Simulation summary

Calculations on KAlBi [P2₁/c] with r²SCAN yield a theoretical density of 4.34 g/cm^3, a formation energy with respect to competing phases of 93 meV per atom and a cohesive energy of 2.51 eV/atom.
With r²SCAN with spin-orbit coupling, we obtain for Be2B2O5 [C2] an Eg (r2SCAN+SOC) of 6.87 eV.